We ran collision-limit rate theory on ωB97M-V//ωB97X-D3(BJ) on the gas-phase conversion of (C5H5)Ni(allyl) to (C5H5)NiH by GeH<sub>4</sub> with release of GeH<sub>3</sub>CH<sub>2</sub>CHCH<sub>2</sub> (remark: not checked against measurements; no saddle was found, and the real rate may be far lower; needs a change of spin, so may be far slower; a second search found a slower path, over a saddle) and found that its log10 of an upper bound on the reaction probability per collision (100 °C, singlet path, high-pressure limit) is -10.9, its log10 of an upper bound on the reaction probability per collision (200 °C, singlet path, high-pressure limit) is -7.8, its log10 of an upper bound on the reaction probability per collision (300 °C, singlet path, high-pressure limit) is -5.8 and its log10 of an upper bound on the reaction probability per collision (400 °C, singlet path, high-pressure limit) is -4.4.
We ran collision-limit rate theory on ωB97M-V//ωB97X-D3(BJ) on the gas-phase protolysis HfH3F + H2 → HfH4 + HF (remark: this method missed its lab check on rates; no saddle was found, and the real rate may be far lower) and found that its upper bound on log10(reaction probability per collision) at 100 °C (high-pressure limit) is -33.9, its upper bound on log10(reaction probability per collision) at 200 °C (high-pressure limit) is -26.7, its upper bound on log10(reaction probability per collision) at 300 °C (high-pressure limit) is -22.1 and its upper bound on log10(reaction probability per collision) at 400 °C (high-pressure limit) is -18.9.
We ran collision-limit rate theory on ωB97M-V//ωB97X-D3(BJ) on the gas-phase exchange AlHF<sub>2</sub> + AlH<sub>3</sub> = 2 AlH<sub>2</sub>F (remark: not checked against measurements; no saddle was found, and the real rate may be far lower; the pair may be trapped as a complex) and found that its upper bound on log10(reaction probability per collision) at 100 °C (high-pressure limit) is -0.1, its upper bound on log10(reaction probability per collision) at 200 °C (high-pressure limit) is -0.1, its upper bound on log10(reaction probability per collision) at 300 °C (high-pressure limit) is -0.1 and its upper bound on log10(reaction probability per collision) at 400 °C (high-pressure limit) is -0.1.
When the gas-phase ligand exchange NiCl<sub>2</sub> + (CH<sub>3</sub>)<sub>3</sub>CNH<sub>2</sub> → Ni((CH<sub>3</sub>)<sub>3</sub>CNH)Cl + HCl is calculated with collision-limit rate theory on ωB97M-V//ωB97X-D3(BJ) (remark: this method missed its lab check on rates; no saddle was found, and the real rate may be far lower; the pair may be trapped as a complex), the upper bound on log10(reaction probability per collision) at 100 °C (high-pressure limit) is -8.7, the upper bound on log10(reaction probability per collision) at 200 °C (high-pressure limit) is -6.9, the upper bound on log10(reaction probability per collision) at 300 °C (high-pressure limit) is -5.8 and the upper bound on log10(reaction probability per collision) at 400 °C (high-pressure limit) is -5.0.
We ran collision-limit rate theory on ωB97M-V//ωB97X-D3(BJ) on the gas-phase protolysis Al(NH2)2F + NH3 → Al(NH2)3 + HF (remark: this method missed its lab check on rates; no saddle was found, and the real rate may be far lower) and found that its upper bound on log10(reaction probability per collision) at 100 °C (high-pressure limit) is -14.7, its upper bound on log10(reaction probability per collision) at 200 °C (high-pressure limit) is -11.6, its upper bound on log10(reaction probability per collision) at 300 °C (high-pressure limit) is -9.6 and its upper bound on log10(reaction probability per collision) at 400 °C (high-pressure limit) is -8.2.
We ran collision-limit rate theory on ωB97M-V//ωB97X-D3(BJ) on gas-phase protolytic ligand exchange between ScBr<sub>3</sub> and HN(CH<sub>3</sub>)<sub>2</sub> forming Sc(N(CH<sub>3</sub>)<sub>2</sub>)Br<sub>2</sub> and HBr (remark: this method missed its lab check on rates; no saddle was found, and the real rate may be far lower; the pair may be trapped as a complex) and found that its upper bound on log10(reaction probability per collision) at 100 °C (high-pressure limit) is -11.4, its upper bound on log10(reaction probability per collision) at 200 °C (high-pressure limit) is -9.2, its upper bound on log10(reaction probability per collision) at 300 °C (high-pressure limit) is -7.7 and its upper bound on log10(reaction probability per collision) at 400 °C (high-pressure limit) is -6.7.
We ran collision-limit rate theory on ωB97M-V//ωB97X-D3(BJ) on the ligand redistribution TiH<sub>2</sub>Br<sub>2</sub>(g) + SiH<sub>4</sub>(g) → TiH<sub>3</sub>Br(g) + SiH<sub>3</sub>Br(g) (remark: not checked against measurements; no saddle was found, and the real rate may be far lower; the pair may lose H2 instead) and found that its upper bound on log10(reaction probability per collision) at 100 °C (high-pressure limit) is -15.9, its upper bound on log10(reaction probability per collision) at 200 °C (high-pressure limit) is -12.4, its upper bound on log10(reaction probability per collision) at 300 °C (high-pressure limit) is -10.1 and its upper bound on log10(reaction probability per collision) at 400 °C (high-pressure limit) is -8.5.